DFT results

Formula; Symmetry; Case; measured; Theory; Remark; Highest zone-center phonon [cm⁻¹]
orthorhombic HgCd₄Se₄Te; Imm2; on the lattice of HgZn4Se4Te; -; hybrid DFT (HSE06); without LO-TO splitting; 242
tetragonal PdAl₂; I4/mmm; -; -; PET-OMAD-S (machine-learned potential); without LO-TO splitting; 400
tetragonal Sc₈Zr₂ZnHg; I4/mmm; +1% uniaxial strain along [110]; -; DFT (PBEsol); without LO-TO splitting; 223
cubic Pt₄InGa₃Ge₄; P4̄3m; -; -; DFT (PBEsol); without LO-TO splitting; 207
ScRhH6; R-3m; -; -; PET-OMat-S (machine-learned potential); without LO-TO splitting; 1995
rhombohedral CdY₂SiO₆; R3̄; on the lattice of CdLa2SiO6; -; DFT (PBEsol); without LO-TO splitting; 671
orthorhombic AlInN₂; Pmc2₁; -; -; DFT (PBEsol); without LO-TO splitting; 708
trigonal RbCdBiI₆; P312; at 1.5 GPa; -; DFT (r2SCAN); without LO-TO splitting; 135
orthorhombic MoNi₂; Immm; on the lattice of MoPt2; -; DFT (r2SCAN); without LO-TO splitting; 141
orthorhombic Ga₄PAsSb₂; Pmm2; -; -; SevenNet-l3i5 (machine-learned potential); without LO-TO splitting; 316
cubic MgNi₃S₄; P4̄3m; -; -; DFT (r2SCAN); without LO-TO splitting; 465
orthorhombic MgCd₂S₂Se; Imm2; at 3 GPa; -; PET-MAD-S 1.6+D3(BJ) (machine-learned potential); without LO-TO splitting; 377
orthorhombic S; Cmme; at 1 GPa; S (orthorhombic (rhombic), Fddd) at ambient pressure: highest zone-centre phonon = 473 cm⁻¹ (polycrystal, 300 K, Raman-active Ag internal mode, Raman scattering); DFT (LDA); without LO-TO splitting; 728
HfZrMoAu; P4mm; -; -; SevenNet-0 (machine-learned potential); "doubtful: it relaxed to a cell whose proportions differ from the given one's by over 8%; without LO-TO splitting"; 159
AgHfPO5; C2/c; -; -; DFT (r2SCAN); without LO-TO splitting; 1078
orthorhombic Zr₃B₄; Immm; -; -; PET-OMAD-S (machine-learned potential); without LO-TO splitting; 675